First-principles data

compound, space group, system, method, remark, result
SiC, P63mc, "Mg on Si's site at the threading edge (a-type) dislocation, 4H polytype, Burgers vector 1/3⟨11-20⟩, line along [0001], glide plane (1-100), lowest core structure found, one defect per 10.1 Å of line", HSE06 on r²SCAN geometries, the same calculation in r2SCAN missed its lab check in Si; may not be converged with the cell's size; a better reconstructed core would probably bind less, "E_b to the dislocation (E_b > 0 attractive), E_F at midgap, q_core = 0, q_bulk = -2 3.50 eV; dislocation binding energy of the defect with charge +1, positive if attractive 5.54 eV; dislocation binding energy of the defect with charge 0, positive if attractive 4.82 eV; dislocation binding energy of the defect with charge -1, positive if attractive 3.56 eV; dislocation binding energy of the defect with charge -2, positive if attractive 2.98 eV"
reaction Hf(CH3)2(NH3)Cp2* → Hf(CH3)2Cp2* + NH3* on Hf/N-terminated HfN(100), -, -, harmonic transition-state theory on RPBE//rev-vdW-DF2, "an adsorbate's ring lies on the surface, and has nearly left its metal; no saddle was found on the path", log10 of the rate constant of the forward reaction in s⁻¹ at 200 °C 13.0; log10 of the rate constant of the forward reaction in s⁻¹ at 300 °C 13.1; log10 of the rate constant of the forward reaction in s⁻¹ at 400 °C 13.1
a-InGaZnO (In:Ga:Zn = 2:1:3), -, "O atom (bonded to 1 Ga and 2 Zn; 2.87 Å from the defect) at an O vacancy holding one H (charge +1; as H on metal; the missing O was bonded to 1 Ga and 2 Zn; nearest metals Ga at 1.8 Å, Zn at 1.9 Å, Zn at 2.1 Å, Zn at 2.9 Å and Ga at 3.3 Å)", r²SCAN, such values missed their lab check; a learned potential made the glass, ¹⁷O quadrupole coupling C_Q (eQV_zz/h) 3.81 MHz; EFG tensor asymmetry 0.74
InAlP2 (P-4m2) with Mg on 3.12% of the Al sites (3.4×10²⁰ cm⁻³), -, "ordered alloy, periodic array of neutral dopants, at the undoped r2SCAN lattice, no spin-orbit coupling", TASK on r²SCAN geometries, not checked against measurements, "dopant scattering strength for holes 0.17 eV from the band edge at scattering vector 0.48 Å⁻¹, as rms matrix element times cell volume 110 eV Å³"
alpha-quartz silica, P3221, "pair made of a Ga atom occupying a Si lattice site and a B atom occupying a Si lattice site, energetically preferred configuration in each charge state", HSE06, the pair may not be bound; energies and stresses disagree on it; not checked against measurements, "defect relaxation volume in charge state -2 at E_F = E_VBM -6.3 Å^3; charge-state -2 relaxation volume, Fermi level pinned to the conduction band edge -39.9 Å^3"
a-InGaZnO (In:Ga:Zn = 5:1:6), -, "In atom (bonded to 6 O at 2.13 to 2.36 Å), defect-free quenched configuration #7", r²SCAN, "such values missed their lab check, which had only other elements; a learned potential made the glass", QCC C_Q for In-115 220 MHz; EFG tensor asymmetry 0.75
adsorbed SiF on the (100) surface of iridium, -, surface cell area 1.19 nm², rev-vdW-DF2, lies above a mixture of thinner and denser layers in rev-vdW-DF2, "electron work function at a surface coverage of 2.5 nm⁻² 6.24 eV; adsorbate Bader charge, averaged over the adlayer, at 2.5 adsorbates/nm² 0.81 e"
"initially bare diamond(100), with symmetric dimers (2×1), after adsorbing 7.9 HCl per nm²", -, 1.01 nm² surface cell, r²SCAN+rVV10, from a provisional projection; r2SCAN+rVV10's magnetism here may be an artefact, "mean ICOHP in the starting surface of the carbon–carbon back bonds that remain intact, surface C subsequently bonded to 1 added Cl -12.84 eV; average back-bond ICOHP to C after surface modification (unbroken bonds, surface C with 1 added Cl) -10.10 eV"
rhombohedral lithium niobate, R3c, "Pd atom occupying a Li lattice site, at the chemical-potential limit giving the lowest formation energy, Δμ(Pd) = 0 eV, Δμ(Li) = -3.2 eV (elemental references)", r²SCAN with HSE06 band edges, not checked against measurements, "defect formation energy ΔH_D,q (q = +3, E_F = E_V) -6.70 eV; defect formation energy ΔH_D,q (q = +2, E_F = E_V) -4.06 eV; defect formation energy ΔH_D,q (q = +1, E_F = E_V) -1.48 eV; defect formation energy ΔH_D,q (q = 0, E_F = E_V) 2.07 eV; defect formation energy ΔH_D,q (q = -1, E_F = E_V) 5.54 eV; energy of defect formation with the Fermi level at the gap centre 0.85 eV"
BAs (F-43m) at 3.12% Be occupancy of the B site (1.1×10²¹ Be atoms per cm³), -, "periodically doped with neutral impurities, r2SCAN cell parameters from before doping, excluding SOC", TASK on r²SCAN geometries, not checked against measurements, doping-induced shift of the lowest level of the split conduction band edge 0.078 eV; Bloch spectral weight of the lowest-lying level of the split CB edge 87 %; conduction band edge shift ΔE_c on doping (second-lowest split level) 0.130 eV; spectral weight of the first excited sublevel of the split conduction band minimum (CBM) 11 %
amorphous In-Ga-Zn oxide (In:Ga:Zn = 2:1:1), -, "O atom (of a hydroxyl; neighbours In at 2.13 Å (which has 4 O), In at 2.39 Å (6 O), In at 2.57 Å (6 O); H at 0.968 Å; 0.97 Å from the defect) at interstitial H (charge +1; as a hydroxyl; nearest metals In at 2.6 Å, In at 2.8 Å, In at 2.8 Å, In at 3.0 Å and Ga at 3.1 Å), 1 eV broadening, energy scale calibrated to ZnO's measured peak", LAK with a full core hole on r²SCAN geometries, not checked against measurements; a learned potential made the glass, "O K-edge XANES peak height (absolute cross section, peak 1 of 2) 1.56 Mb; O K-edge absorption cross section at the 2nd of 2 peaks 0.47 Mb"
amorphous Al2O3 layer on beta-Ga2O3(-201), -, O atom (bonded to 3 Al at 1.78 to 1.84 Å; 4.6 Å from the defect's centre; 3.6 Å into the amorphous Al2O3 from the other interface) at an O vacancy (charge +2; 5.4 Å into the amorphous Al2O3 from the interface) in a stack, HSE06 ΔSCF, atoms' shifts narrowly missed their lab check; one small model of the interface; the glass has partly ordered; includes a wider rearrangement of the stack; atoms move off their sites, "ΔBE (O 1s, same atom, with defect minus without) 1.40 eV"
ScF3(100) at its fivefold site, -, "ligand transfer F* + GaCl3 → Cl* + GaFCl2, which hands Cl to a top Sc atom (originally bonded to 5 F), 1.62 nm² cell", rev-vdW-DF2//r²SCAN+rVV10, r2SCAN+rVV10 missed its lab check on barriers; no saddle was found, energy barrier from the adsorbed state 2.12 eV
gallium arsenide, -, "Mn atom occupying a Ga lattice site, charge -1, spin 5/2, about Td symmetry, nucleus: As with 3 Ga at 2.42 Å and 1 Mn at 2.51 Å, 2.51 Å from the atom with the most spin, mean of 4 alike", HSE06, the isotropic part lacks core polarization; in a test radical the isotropic part was over 25% off the all-electron value, isotropic part of the ⁷⁵As hyperfine interaction 2.75 MHz; ⁷⁵As anisotropic HFCC (A∥ − A_iso)/2 -1.10 MHz
Cl/Ru(0001) at a coverage of 5.3 atoms/nm², -, "recoil ejection of RuCl from the surface, kick along the outward normal to the group fragment of 1 Ru and 1 Cl as a whole with ligands that it shared with its neighbours, which has 9 Ru-Ru and 2 Cl-Ru bonds to the surface and whose Ru lies 1.96 Å below the highest atom, 0.76 nm² cell at 0 K, one trajectory after a recoil of 9.321 eV", r²SCAN molecular dynamics, -, greatest force pulling the fragment of 1 Ru and 1 Cl back 3.38 eV/Å; rise of the fragment of 1 Ru and 1 Cl at the greatest force 0.54 Å; angle of its flight from the normal (as the fragment of 1 Ru and 1 Cl comes clear) 27 degrees; kinetic energy of its lateral motion (as the fragment of 1 Ru and 1 Cl comes clear) 0.10 eV; kinetic energy of its rotation and vibration (as the fragment of 1 Ru and 1 Cl comes clear) 0.41 eV; kinetic energy of the slab (as the fragment of 1 Ru and 1 Cl comes clear) 0.26 eV
a-InGaZnO (In:Ga:Zn = 1:3:6), -, "Ga atom (bonded to 4 O; 2.58 Å from the defect) at an O vacancy holding one H (charge -1; as H on metal; the missing O was bonded to 1 In, 1 Ga and 2 Zn; nearest metals Zn at 1.5 Å, Ga at 1.7 Å, Zn at 2.0 Å, In at 2.6 Å and Ga at 3.5 Å)", HSE06 on r²SCAN geometries, "such values missed their lab check; a learned potential made the glass; metals trap two of the electrons, and in HSE06 such forms are almost never as stable as charge +1; the sign means little, as η is near 1", ⁷¹Ga quadrupole coupling constant (C_Q) -23.1 MHz
"step AlH(CH3)2* → Al(CH3)2* + H* on Cp-precovered NiAl(110) (Al/Ni termination, 2.4 Cp nm⁻²)", -, surface cell area 1.64 nm², RPBE//rev-vdW-DF2, "the layer rearranges into a higher form than its reference, and a lower one may exist; the search may have missed a lower arrangement of the layer; any barrier to entering the layer is left out", "transition-state level on the energy profile, with the gas-phase reactant as zero -0.44 eV"
bare Ni(111), -, "ordered monolayer of the thiol C12H23F3S (R-SH → RS* + ½ H2, R = 12,12,12-trifluorododecyl), 3.21 molecules per nm², 1 per cell", r²SCAN+rVV10 on rev-vdW-DF2 geometries, not checked against measurements, SAM formation energy per molecule vs the unfunctionalized surface and gas-phase precursor (negative if exothermic) -2.87 eV; bare-substrate work function 5.02 eV
a-InGaZnO (In:Ga:Zn = 3:1:1), -, O atom (of those within 4 Å) whose 1s level changes most at interstitial H (charge -1), HSE06 ΔSCF on r²SCAN geometries, "not checked against measurements; a learned potential made the glass; without the cell's charged background, about 0.2 eV higher per unit of positive charge; some sites aren't minima in HSE06; some sites include a lasting rearrangement of the glass; most sites probably have a lower form", "O 1s BE shift vs. the defect-free film's O mean (average of 32 sites) -0.46 eV; O 1s core-level binding energy shift relative to the O average in the defect-free film (minimum over 32 sites) -1.21 eV; ΔBE(O 1s) relative to the O mean in the defect-free film (max of 32 sites) 0.72 eV; ΔBE(O 1s) vs. the defect-free film's O mean, avg. of the 3 sites bonded to 2 In + 1 Ga -0.36 eV; ΔBE(O 1s) vs. the defect-free film's O mean, avg. of the 4 sites bonded to 2 In + 1 Zn -0.87 eV; ΔBE(O 1s) vs. the defect-free film's O mean, avg. of the 3 sites bonded to 3 In + 1 Zn -0.62 eV"
zincblende SiGe, -, "pair made of a Si vacancy defect and a B atom occupying a Si lattice site, chemically ordered alloy, total spin moment of 0 μ_B in the +1 charge state and 1 μ_B in the 0 charge state", r²SCAN, the same atoms are lower as another defect; one charge would lose its carrier to a band, "mass-weighted displacement ΔQ between charge states +1 and 0 1.99 amu^½ Å; max. atomic displacement, +1/0 0.13 Å"
a 6-atom Ni cluster on bare rutile TiO2(110), -, "lowest form found, unreacted with the surface", r²SCAN+rVV10, this method missed its lab check; depends on the slab's thickness, "average adatom–adatom binding energy per atom of the cluster, isolated-adatom reference (positive = attractive) 0.76 eV; energy required to detach a single atom from the cluster onto the bare surface as an isolated adatom 1.03 eV; per-atom energy with the bulk metal as zero 1.45 eV; binding energy per atom relative to free atoms (positive = bound) 3.40 eV; binding energy relative to separate adsorbed clusters of 4 and 2 atoms (positive if bound) 1.64 eV; binding energy relative to separate adsorbed clusters of 3 and 3 atoms (positive if bound) 1.67 eV"
"substrate-free ZrO2 film with a thickness of 6 cation layers, cut parallel to the (001) plane of the polar Pca21 crystal", -, "bulk polarization along c, 1×2 supercell (53 Å²) containing 2 La in place of Zr in the central layers and 1 O vacancy, with 2 OH⁻ bound to the positive termination and as many H⁺ to the negative", one-shot HSE06 on r²SCAN+rVV10 orbitals and geometries, not checked against measurements; the doped film is only metastable; sensitive to the arrangement of H; the k-mesh can miss a band edge, ionisation energy of the positively polarised face 7.21 eV; IE of the P⁻ face 7.77 eV; E_ea (positively polarised face) 2.09 eV; EA (negative polar face) 2.65 eV; calculated E_g (counting any surface states) 5.12 eV
a-Al2O3/a-InGaZn4O7 stack, -, Al atom (bonded to 4 O at 1.79 to 1.96 Å and 1 S at 2.29 Å; bonded to the added S; 2.2 Å into the amorphous Al2O3 from the interface) at an O vacancy with added S (charge 0; 0.1 Å into the amorphous Al2O3 from the interface) in a stack, HSE06 ΔSCF, atoms' shifts narrowly missed their lab check; one small model of the interface; includes a wider rearrangement of the stack; the frozen core made Al's shifts 12% off in test molecules, "ΔBE (Al 2p, same atom, with defect minus without) -0.35 eV"
H-decorated V_O near the interface between SiO2 and the polar GaN surfaces, -, 5.8 Å from the Ga-face GaN (0001) interface (interface 1) into the amorphous SiO2, HSE06, one site in one model; this method missed its lab check, "one third of the trace of the 29Si hyperfine tensor A, atom with the most spin, charge state 0 -1148.0 MHz"